CuAg₄Cl₅ (R3m), (0001)-plane biaxial strain: +2.4%, cell clamped out of plane
functional: HSE06 hybrid DFT
calculated band gap: 2.08 eV

InV₃ (Cmcm)
functional: r2SCAN meta-GGA
electronic DOS in a window of about ±0.2 eV centered on the Fermi energy: 0.742 states/eV per atom
Voigt–Reuss–Hill shear modulus: 65.97 GPa
aggregate Young's modulus Y (VRH): 171.4 GPa
Hill-averaged Poisson ratio: 0.299
longitudinal acoustic velocity (polycrystalline average): 5.622 km/s
transverse acoustic velocity v_T in polycrystalline form: 3.008 km/s